Calculated properties

Task: estimate the SOGGA result for Mo2Ni [I4/mcm] ((001) in-plane biaxial strain of -0.8%).
Answer: volume per atom 13.5 A^3/atom

Q: What does MVS give for PuRu2Si2 [Fmmm] ((001) in-plane biaxial strain of +1.2%) (remark: not the ground state)?
A: The D(E) averaged from about 0.4 eV below to about 0.4 eV above E_F is 0.541 states/eV per atom and the largest local magnetic moment (spin contribution) is 4.882 Bohr magnetons.

Q: What does DFT-r2SCAN give for PbCdS2 [R-3m] (at 1.5 GPa)?
A: The volume per atom is 22.9 A^3/atom.

Q: What does HISS give for NbW5Mo2 [P4_2/mmc] (remark: doubtful: it includes the strain energy of another functional's geometry)?
A: The total energy with respect to the I4/mmm-ordered phase is -1.833 meV/atom.

Q: What does DFT-PBEsol give for MoPtTi [Cmmm] (remark: without LO-TO splitting)?
A: The highest-frequency Γ mode without LO–TO splitting is 290 cm⁻¹.

Q: What does GW (G₀W₀@r2SCAN) give for Rb4HfO4 [I-42m]?
A: The theoretical min. direct gap is 4.160 eV.

Task: estimate the DFT-r2SCAN result for Ga3SbN2As2 [Pm] (keeping the Ga3AlN2As2 lattice).
Answer: average nearest-neighbor distance 2.086 Å and average first-shell bond length around the Sb site 2.213 Å

Q: What does rev-vdW-DF2 give for Sn3PtS6Se2 [P3m1]?
A: The volume per atom is 22.9 A^3/atom.